Simulation summary

compound	system	functional	remark	0 K thermochemical threshold energy [eV]
the gas-phase dissociative electron attachment e⁻ + Pt(PF3)3 → Pt(PF3)2⁻ + PF3	-	PBE0-D3(BJ)//ωB97X-D3(BJ)	not checked against measurements	0.32
gas-phase dissociative electron attachment e⁻ + (CH2SiCl2)2 → C2H3Cl4Si2 (SMILES Cl[Si]1(Cl)[CH][Si](Cl)(Cl)C1) + H⁻	parent molecule: 1,1,3,3-tetrachloro-1,3-disilacyclobutane	CCSD(T)//ωB97X-D3(BJ)	not checked against measurements	3.51
the gas-phase dissociative ionization e⁻ + GaMe2(vinyl) → GaMe2⁺ + C2H3 + 2 e⁻	-	CCSD(T)//ωB97X-D3(BJ)	not checked against measurements	9.63
gas-phase dissociative ionization e⁻ + APTES → CH3CH2OSi(CH2CH2CH2)(OCH2CH3)2⁺ (rearranged) + NH2 + 2 e⁻	parent molecule: (3-aminopropyl)triethoxysilane	B2GP-PLYP-D3(BJ)//ωB97X-D3(BJ)	not checked against measurements	9.06
dissociative electron attachment to gas-phase InCl(OH) forming OH⁻ and InCl	-	r2SCAN-D4//ωB97X-D3(BJ)	not checked against measurements	0.13
N2⁺ + W(CO)5 + 2e⁻ fragmentation channel of gas-phase W(CO)5(N2) under electron impact	-	ωB97M-V//ωB97X-D3(BJ)	not checked against measurements	16.91
gas-phase dissociative electron attachment e⁻ + SiCl2(NMe2) → SiCl2⁻ + NMe2	-	CCSD(T)//ωB97X-D3(BJ)	not checked against measurements	1.12
gas-phase dissociative electron attachment e⁻ + InEtCl2 → InCl2 + C2H5⁻	-	ωB97M-V//ωB97X-D3(BJ)	not checked against measurements	2.75